DFT results

Task: estimate the PBEsol result for Sc2GaB3N6 (space group Cm).
Answer: formation energy -0.91 eV/atom

Q: What does PBE give for ZrSiO$_4$ (space group Cmmm)?
A: The formation energy is -2.83 eV/atom.
Measurements on ZrSiO4 (phase not stated) find a formation enthalpy of -2033.4 kJ/mol (298 K).

Q: What does r2SCAN+rVV10 give for ordered Ge$_{0.75}$Si$_{0.25}$ (space group P$\bar{3}$m1)?
A: The formation energy is 0.02 eV/atom.

Q: What does vdW-DF-cx give for TaTiSi2 (space group Cmmm)?
A: The formation energy is -0.43 eV/atom.

Task: estimate the PBE+D3(BJ) result for WMoO4 (space group Cm).
Answer: formation energy -1.91 eV/atom

Q: What does PBE give for NbY$_3$O$_7$ (space group Cmmm)?
A: The formation energy is -3.34 eV/atom.

Task: estimate the PBEsol result for ordered Ge$_{0.875}$Si$_{0.125}$ (space group P3m1) (remark: doubtful: it includes the strain energy of another functional's geometry).
Answer: formation energy 0.02 eV/atom

Q: What does r2SCAN give for MoW$_5$TiTa (space group R3m)?
A: The formation energy is -0.06 eV/atom.

Task: estimate the SevenNet-0 (machine-learned potential) result for AlInSc$_2$O$_6$ (space group R3).
Answer: formation energy -2.90 eV/atom

Q: What does r2SCAN give for NbTaAl$_2$O$_8$ (space group Immm)?
A: The formation energy is -3.14 eV/atom.

Task: estimate the PBE result for HfPtS4 (space group P2/m) (remark: doubtful: it includes the strain energy of another functional's geometry).
Answer: formation energy -1.02 eV/atom

Task: estimate the WC result for Cd6MgSeTe6 (space group Cm) (remark: doubtful: it includes the strain energy of another functional's geometry).
Answer: formation energy -0.46 eV/atom

Q: What does LDA give for HfMoS$_4$ (space group P$\bar{6}$m2) (remark: doubtful: it includes the strain energy of another functional's geometry)?
A: The formation energy is -1.21 eV/atom.

Task: estimate the PBE result for Na$_3$Cl$_2$Br (space group Immm).
Answer: formation energy -1.77 eV/atom

Task: estimate the PET-OMat-S (machine-learned potential) result for ordered InAs$_{0.5}$Sb$_{0.5}$ (space group P3m1).
Answer: formation energy -0.15 eV/atom

Q: What does PBE give for Ta3NbO10 (space group P4mm)?
A: The formation energy is -2.71 eV/atom.

Q: What does PBE give for MoZrSnSe$_6$ (space group P3m1) (remark: doubtful: it includes the strain energy of another functional's geometry)?
A: The formation energy is -0.62 eV/atom.

Q: What does PBEsol+D3(BJ) give for Al$_3$AsSb$_2$ (space group P3m1)?
A: The formation energy is -0.11 eV/atom.

Q: What does vdW-DF-cx give for WSnO$_5$ (space group I4mm)?
A: The formation energy is -1.72 eV/atom.

Q: What does PBEsol give for Al$_3$LaC$_3$ (space group P6$_3$/mmc)?
A: The formation energy is -0.18 eV/atom.

Q: What does BLYP give for ordered Cd$_{0.2}$Hg$_{0.8}$S (space group R3m)?
A: The formation energy is -0.41 eV/atom.

Task: estimate the PBEsol result for V2S5 (space group I4/mmm).
Answer: formation energy -0.38 eV/atom

Task: estimate the PBE result for CuKH$_3$ (space group Pm$\bar{3}$m).
Answer: formation energy 0.05 eV/atom

Task: estimate the PET-OMat-S (machine-learned potential) result for InPGe (space group P6$_3$/mmc) (remark: doubtful: it relaxed to a cell whose proportions differ from the given one's by over 8%).
Answer: formation energy 0.28 eV/atom